Relaxed structures from a DFT study of the aqueous cleavage of the Ti-O bond of Ti(OH)2F-OTi(OH)3 (a cluster model of TiO2) by acid hydrolysis with H3O⁺; 3 further explicit waters, hydrolysis

They can include metastable forms and fragments. Learned potentials proposed many of the starting structures.

The products' complex (1 F, 14 H, 10 O and 2 Ti atoms, charge +1, singlet), relaxed in B3LYP-D4 in a continuum of water:
27
pbc="F F F"
O -3.769 -0.164 0.855
Ti -2.298 0.88 0.918
O -0.571 2.232 1.082
O 2.134 -2.65 -0.938
O -1.798 0.78 -0.895
Ti 2.055 -0.32 -0.18
O -3.162 2.399 1.505
O 1.778 1.193 0.41
F 3.678 -0.815 0.531
O 0.896 -1.282 1.2
O 0.482 -0.283 -1.541
O 3.158 0.075 -1.977
O -1.252 -0.162 2.087
H -4.724 -0.019 0.918
H -0.665 3.068 0.6
H 3.024 -2.929 -1.207
H -4.128 2.4 1.601
H 0.32 1.864 0.826
H 0.716 -2.225 1.053
H 1.549 -2.952 -1.651
H -0.403 0.144 -1.287
H 4.078 0.374 -1.883
H 0.288 -1.046 -2.108
H 2.742 0.662 -2.63
H -2.462 0.42 -1.505
H 0.049 -0.845 1.56
H -1.716 -0.8 2.654

The reactants' complex (1 F, 14 H, 10 O and 2 Ti atoms, charge +1, singlet), relaxed in B3LYP-D4 in a continuum of water:
27
pbc="F F F"
O 3 2.009 -0.784
Ti 1.851 0.491 0.308
O 3.359 -0.531 0.317
O 2.082 1.334 1.903
O 0.511 -0.698 0.705
Ti -1.149 -1.215 0.229
O -0.645 -1.615 -1.535
O 0.338 1.959 -0.222
F -1.169 -2.93 0.94
O -3.245 -1.82 -0.302
O 1.483 -0.067 -1.759
O -2.001 -0.853 2.233
O -1.837 0.523 -0.106
H 3.928 2.093 -0.509
H 3.683 -1.071 -0.421
H 1.434 1.889 2.364
H -1.317 -1.722 -2.226
H -0.579 1.54 -0.186
H 0.307 2.74 0.353
H -3.386 -2.759 -0.505
H -3.675 -1.325 -1.018
H 1.398 0.65 -2.407
H 2.641 2.912 -0.806
H -2.631 -0.127 2.369
H -2.366 -1.625 2.695
H 0.669 -0.644 -1.848
H -2.683 0.863 0.219

The reactants' complex (1 F, 14 H, 10 O and 2 Ti atoms, charge +1, singlet), relaxed in B3LYP-D4 in a continuum of water:
27
pbc="F F F"
O -0.307 -2.815 1.511
Ti 1.617 1.014 -0.08
O 3.211 0.129 -0.073
O 2.038 2.34 1.095
O 0.521 -0.037 0.938
Ti -1.109 -0.816 0.99
O -1.066 -1.559 -0.754
O -0.141 2.153 -0.691
F -1.393 -0.851 2.822
O 2.373 2.191 -1.764
O 0.95 -0.21 -1.749
O -3.085 -1.856 1.064
O -2.004 0.775 0.551
H 0.352 -3.202 0.913
H 3.436 -0.616 -0.652
H 1.407 2.885 1.59
H -1.204 -2.498 -0.952
H -0.96 1.751 -0.273
H -0.131 3.089 -0.436
H 3.076 1.774 -2.289
H 1.728 2.538 -2.403
H 0.72 0.24 -2.576
H 0.046 -2.915 2.409
H -3.691 -1.602 1.779
H -3.615 -1.866 0.251
H 0.169 -0.795 -1.507
H -2.936 0.759 0.285
